Computed values

Task: estimate the SevenNet-0 (machine-learned potential) result for Sr2TiNbO6 in P4/mmm.
Answer: incompressibility 165 GPa

Task: estimate the PBE result for Cs2MnFeS4 in Imm2 ((001)-plane biaxial strain: -3%, cell clamped out of plane) (remark: not the ground state).
Answer: average nearest-neighbour interatomic distance 2.488 angstrom, shortest Fe nearest-neighbour distance 2.205 angstrom and maximum first-shell Fe–neighbour separation r_max 2.209 angstrom

Task: estimate the MACE-MPA-0 (machine-learned potential) result for VSi in Cmmm (constrained to the TiSi lattice) (remark: without LO-TO splitting).
Answer: highest optical phonon frequency at Γ 268 cm^-1

Q: What does SevenNet-0 (machine-learned potential) give for GaAlO3 in R3c?
A: The volume per atom is 9.4 Å^3/atom.

Task: estimate the HSE06 result for VTa2NbO8 in Pmmm.
Answer: net spin moment 0.23 μ_B/atom

Task: estimate the MACE-MPA-0 (machine-learned potential) result for defect stannite ZnIn2Se4.
Answer: E − E(Aem2) -10.08 meV atom⁻¹

Q: What does PBEsol give for Hf3ZrO8 in Pmm2 (+2.25% biaxial strain in the (100) plane, other dimensions held)?
A: The average in-plane stress (tensile positive) is 8.304 GPa.

Task: estimate the PBE+D3 result for Ba2SrSi6 in P-3m1.
Answer: density of states within about 0.2 eV of the Fermi energy 0.303 states/eV per atom

Task: estimate the PBEsol result for WTi3C4 in R-3m (ε_biax = +1% in the (0001) plane).
Answer: lattice strain perpendicular to the (0001) planes -0.634 %

Task: estimate the PBE result for SrSnHfZrO6 in R3m ((0001)-plane biaxial strain: -1.5%, cell clamped out of plane) (remark: doubtful).
Answer: hole effective mass m_h* harmonically averaged over directions 1.201 m_e

Q: What does MACE-MPA-0 (machine-learned potential) give for Ni3Cu3Sn2 in Amm2 (ε_biax = +0.75% in the (001) plane)?
A: The energy relative to the unstrained structure is 0.898 meV atom⁻¹ and the average in-plane stress (tensile positive) is 1.394 GPa.

Task: estimate the PBE+D3(BJ) result for As2Se3 in C2/m (ε_biax = -1% in the (100) plane).
Answer: maximum first-shell Se–neighbour separation r_max 2.963 angstrom and lattice strain perpendicular to the (100) planes 0.649 %

Q: What does PBEsol give for NaLiMn4S8 in F-43m (P = 5 GPa)?
A: The volume per atom is 16.3 Å^3/atom.

Q: What does MACE-MPA-0 (machine-learned potential) give for rock-salt AgCl (ε_biax = +0.8% in the (111) plane)?
A: The energy relative to the unstrained structure is 0.270 meV atom⁻¹ and the average in-plane stress (tensile positive) is 0.245 GPa.

Q: What does PBEsol give for Cu3V2Sb4 in P6_3/mmc (uniaxial strain ε = -0.75% along [1-100])?
A: The volume per atom is 17.9 Å^3/atom.

Q: What does PBEsol give for an atomically thin sheet of ordered GeS0.5Se0.5 (remark: doubtful)?
A: The CBM effective mass is 0.15 m_e.

Task: estimate the PBEsol result for CsW3O9 in P6/mmm (-0.5% uniaxial strain along [0001]).
Answer: density of states within about 0.4 eV of the Fermi energy 0.121 states/eV per atom, energy relative to the unstrained structure 0.708 meV atom⁻¹ and uniaxial stress (tension positive) -2.888 GPa

Task: estimate the r2SCAN result for GaSb in Pa-3 (at 2 GPa).
Answer: theoretical density 6.215 g/cc, average nearest-neighbour interatomic distance 2.616 angstrom and minimum pair distance r_min around Ga sites 2.616 angstrom
When GaSb (F-43m) at ambient pressure is measured, the density is 5.6137 g/cm³ (single crystal, 298 K).

Task: estimate the LDA result for PtNiSi in F-43m (remark: doubtful: the cell is unstable against strain in DFT).
Answer: elastic constant C11 217.7 GPa, elastic constant C12 201.0 GPa and elastic constant C44 -25.65 GPa

Task: estimate the PBEsol result for Na2O in Pn-3m.
Answer: CBM effective mass 0.23 m_e

Q: What does PBEsol give for CaMnIrP2 in I-4m2?
A: The ΔH_f is -0.87 eV/atom.

Q: What does rev-vdW-DF2 give for MoSeTe in P6_3mc (remark: without LO-TO splitting)?
A: The highest optical phonon frequency at Γ is 311 cm^-1.

Task: estimate the MACE-MPA-0 (machine-learned potential) result for BaCo2CN in Fmmm.
Answer: ΔH_f -0.10 eV/atom

Task: estimate the PBE result for V3PtZn8 in P4/mmm (remark: not the ground state; doubtful).
Answer: volume per atom 14.2 Å^3/atom